DFT results

Q: What does r²SCAN+rVV10//rev-vdW-DF2 give for WCl<sub>6</sub>(ads) → WCl<sub>5</sub>(ads) + Cl(ads) on Si-terminated tetragonal WSi<sub>2</sub>(112), CH<sub>3</sub>-precovered at 4.8 nm⁻² (lateral cell area: 1.24 nm²) (remark: the same calculation in rev-vdW-DF2 missed its lab check on clean surfaces' barriers; an adsorbed state may be short-lived; the barrier may be too high, as the path starts above the reactants' lowest state; the layer rearranges into a higher form than its reference, and a lower one may exist)?
A: The activation energy of the reverse reaction from the separately adsorbed products is 0.45 eV.

Q: What does optB88-vdW//rev-vdW-DF2 give for the reaction of adsorbed N<sub>2</sub>H<sub>4</sub> with adsorbed F to give adsorbed NH<sub>2</sub>NH and adsorbed HF on Ir(211) pre-covered with 12.8 F atoms per nm² (lateral cell area: 1.09 nm²) (remark: the same calculation in rev-vdW-DF2 missed its lab check on clean surfaces' barriers; the layer rearranges into a higher form than its reference, and a lower one may exist; an adsorbed state may be short-lived)?
A: The activation energy of the reverse reaction from the separately adsorbed products is 0.74 eV.